Calculated properties

r2SCAN meta-GGA predicts that powellite (CaMoO4) has a c44 of 37.69 GPa, a Voigt-Reuss-Hill Poisson ratio ν_VRH of 0.291, a polycrystalline longitudinal elastic wave velocity v_l of 5.735 km s⁻¹, a transverse elastic wave velocity in the polycrystal of 3.111 km s⁻¹ and an elastic Debye temperature θ_D of 439.4 K. Experiment gives it a C44 of 36.8 GPa (powellite, single crystal, 298 K), a Poisson's ratio of 0.291 (293 K, Hill average from single-crystal elastic constants), a longitudinal speed of sound of 5.601 km/s (tetragonal, single crystal, 298 K, Hill average of single-crystal constants, adiabatic, ultrasonic pulse), a transverse speed of sound of 3.06 km/s (293 K, Hill average from single-crystal elastic constants) and a Debye temperature of 432.8 K (298 K, from elastic constants, Hill average from single-crystal elastic constants, ultrasonic pulse).
PET-OMat-S (machine-learned potential) gives Ti2CoGa3 in P63/mmc a c44 of 100.7 GPa, a Voigt-Reuss-Hill Poisson ratio ν_VRH of 0.237, a polycrystalline longitudinal elastic wave velocity v_l of 5.950 km s⁻¹, a transverse elastic wave velocity in the polycrystal of 3.493 km s⁻¹ and an elastic Debye temperature θ_D of 471.4 K.
PET-OMat-S (machine-learned potential) predicts that Au2Ga2Sb in P63/mmc has a c44 of 16.71 GPa, a Voigt-Reuss-Hill Poisson ratio ν_VRH of 0.397, a polycrystalline longitudinal elastic wave velocity v_l of 3.085 km s⁻¹, a transverse elastic wave velocity in the polycrystal of 1.275 km s⁻¹ and an elastic Debye temperature θ_D of 154.2 K.
PET-OMAD-S (machine-learned potential) predicts that CaMg2Y3 in P4/mmm has a c44 of 30.23 GPa, a Voigt-Reuss-Hill Poisson ratio ν_VRH of 0.261, a polycrystalline longitudinal elastic wave velocity v_l of 4.128 km s⁻¹, a transverse elastic wave velocity in the polycrystal of 2.348 km s⁻¹ and an elastic Debye temperature θ_D of 251.5 K.
SevenNet-0 (machine-learned potential) gives Co6PdNi in P3m1 a c44 of 55.57 GPa, a Voigt-Reuss-Hill Poisson ratio ν_VRH of 0.355, a polycrystalline longitudinal elastic wave velocity v_l of 5.562 km s⁻¹, a transverse elastic wave velocity in the polycrystal of 2.638 km s⁻¹ and an elastic Debye temperature θ_D of 389.8 K.
PET-OMAD-S (machine-learned potential) gives Hf6Ga2N in P-3m1 a c44 of 44.56 GPa, a highest Gamma-point phonon wavenumber of the calculated cell of 529.2 1/cm, a Voigt-Reuss-Hill Poisson ratio ν_VRH of 0.321, a polycrystalline longitudinal elastic wave velocity v_l of 3.838 km s⁻¹, a transverse elastic wave velocity in the polycrystal of 1.970 km s⁻¹ and an elastic Debye temperature θ_D of 251.8 K.
GGA-PBEsol gives LaYNiCu in F-43m a c44 of 21.77 GPa, a Voigt-Reuss-Hill Poisson ratio ν_VRH of 0.350, a polycrystalline longitudinal elastic wave velocity v_l of 3.948 km s⁻¹, a transverse elastic wave velocity in the polycrystal of 1.894 km s⁻¹ and an elastic Debye temperature θ_D of 230.7 K.
r2SCAN meta-GGA predicts that La2O3 in R-3c has a c44 of 39.76 GPa, a Voigt-Reuss-Hill Poisson ratio ν_VRH of 0.327, a polycrystalline longitudinal elastic wave velocity v_l of 5.139 km s⁻¹, a transverse elastic wave velocity in the polycrystal of 2.608 km s⁻¹ and an elastic Debye temperature θ_D of 334.8 K. Measurements on La2O3 (P-3m1) find a Debye temperature of 433 K.
MACE-MPA-0 (machine-learned potential) predicts that LaYO3 in R-3 has a c44 of 45.90 GPa, a Voigt-Reuss-Hill Poisson ratio ν_VRH of 0.321, a polycrystalline longitudinal elastic wave velocity v_l of 5.663 km s⁻¹, a transverse elastic wave velocity in the polycrystal of 2.906 km s⁻¹ and an elastic Debye temperature θ_D of 381.7 K.
EAM (force field) gives Zr2TiAl3 in P63/mmc a c44 of 22.81 GPa, a Voigt-Reuss-Hill Poisson ratio ν_VRH of 0.382, a polycrystalline longitudinal elastic wave velocity v_l of 5.557 km s⁻¹, a transverse elastic wave velocity in the polycrystal of 2.428 km s⁻¹ and an elastic Debye temperature θ_D of 306.8 K.
MACE-MPA-0 (machine-learned potential) gives MnPd3Al4 in P4/mmm a c44 of 82.25 GPa, a Voigt-Reuss-Hill Poisson ratio ν_VRH of 0.353, a polycrystalline longitudinal elastic wave velocity v_l of 5.007 km s⁻¹, a transverse elastic wave velocity in the polycrystal of 2.387 km s⁻¹ and an elastic Debye temperature θ_D of 332.0 K.
PET-MAD-S 1.6 (machine-learned potential) predicts that Ta2Mo5C3N4 in P-6m2 has a c44 of 113.7 GPa and a Voigt-Reuss-Hill Poisson ratio ν_VRH of 0.273.
HSE06 hybrid DFT gives Al2SnSe in I-42d a c44 of 35.34 GPa, a Voigt-Reuss-Hill Poisson ratio ν_VRH of 0.272, a polycrystalline longitudinal elastic wave velocity v_l of 4.790 km s⁻¹, a transverse elastic wave velocity in the polycrystal of 2.679 km s⁻¹ and an elastic Debye temperature θ_D of 296.6 K.
GGA-PBEsol gives SrVZnF6 in P312 a c44 of 33.56 GPa, a maximum spin magnetic moment on a single atom of 2.353 Bohr magnetons, a Voigt-Reuss-Hill Poisson ratio ν_VRH of 0.362, a polycrystalline longitudinal elastic wave velocity v_l of 4.963 km s⁻¹, a transverse elastic wave velocity in the polycrystal of 2.311 km s⁻¹ and an elastic Debye temperature θ_D of 319.0 K.
EAM (force field) predicts that Pt2Ni3Cu5 in P-6m2 has a c44 of 34.36 GPa and a Voigt-Reuss-Hill Poisson ratio ν_VRH of 0.357.
r2SCAN meta-GGA predicts that Rh4CoGa5 in P4/mmm (remark: doubtful) has a c44 of 89.00 GPa, a Voigt-Reuss-Hill Poisson ratio ν_VRH of 0.318, a polycrystalline longitudinal elastic wave velocity v_l of 5.450 km s⁻¹, a transverse elastic wave velocity in the polycrystal of 2.815 km s⁻¹ and an elastic Debye temperature θ_D of 396.9 K.